Task: estimate the DFT (r2SCAN) result for SrFe2HfO6 (R3) (+3% biaxial strain in the (0001) plane, other dimensions held).
Answer: calculated min. direct gap 1.855 eV

Q: What does DFT (PBEsol) give for Co3Pd4Ni3 (Cm)?
A: The density of states within about 0.2 eV of the Fermi energy is 1.183 states/eV per atom, the degree of spin polarisation around EF is -75.29 % and the maximum spin magnetic moment on a single atom is 1.936 μB.

Q: What does PET-OMat-S (machine-learned potential) give for RuCo2Ni2Si10 (R3m) (+3.6% biaxial strain in the (0001) plane, other dimensions held)?
A: The energy difference ΔE with respect to the unstrained lattice is 32.17 meV per atom and the mean in-plane stress σ∥ (positive = tensile) is 9.930 GPa.

Task: estimate the SevenNet-l3i5 (machine-learned potential) result for monoclinic aluminium niobate (-4.5% biaxial strain in the (001) plane, other dimensions held) (remark: without LO-TO splitting).
Answer: top zone-centre optical mode 980 cm-1

Q: What does DFT (r2SCAN) give for RbCu2CoO3 (Pnma)?
A: The calculated band gap on the k-point mesh, which may exceed the true gap (0 if below 0.1 eV) is 0.75 eV.

Task: estimate the AM05 result for LuVCd (I4mm) (remark: not the ground state).
Answer: calculated band gap Eg 0.00 eV

Q: What does PBE0@PBE give for spinel cadmium indium oxide (Fd-3m)?
A: The calculated min. direct gap is 3.106 eV.

Q: What does DFT (r2SCAN) give for InGa2AlSb4 (Pmm2)?
A: The average volume per atom is 30.5 Å3/atom.

Task: estimate the DFT (PBE) result for Mn2STe (Pm) (+1.5% uniaxial strain along [100]).
Answer: magnetic moment per atom 0.00 μB per atom

Q: What does DFT (r2SCAN) give for Ba3BPO7 (P6_3mc) (remark: doubtful)?
A: The hole effective mass mh* harmonically averaged over directions is 2.033 m_e.

Q: What does r2SCAN+SOC give for Al2PSb (P-4m2) (-2.4% uniaxial strain along [100])?
A: The calculated band gap Eg is 0.64 eV.

Q: What does revPBE give for MgSiSb2 (Pna21) (remark: doubtful: it includes the strain energy of another functional's geometry)?
A: The heat of formation is -0.06 eV atom⁻¹.

Task: estimate the DFT (r2SCAN) result for MoAg (Cmmm) (-0.8% biaxial strain in the (100) plane).
Answer: density of states within about 0.2 eV of the Fermi energy 0.655 states/eV per atom, average vF 5.977 10⁵ m/s, energy difference ΔE with respect to the unstrained lattice 0.429 meV per atom and mean in-plane stress σ∥ (positive = tensile) -0.456 GPa

Task: estimate the AM05 result for Si5GeN8 (Cc) (+2.25% shear strain between [001] and [010]).
Answer: calculated min. direct gap 4.212 eV

Task: estimate the MS2 result for cadmium metaarsenate (CdAs2O6) (P-31m).
Answer: calculated band gap Eg 2.19 eV

Task: estimate the PBE+D3(BJ) result for Al4TeSe2S (P3m1) (remark: without LO-TO splitting).
Answer: top zone-centre optical mode 461 cm-1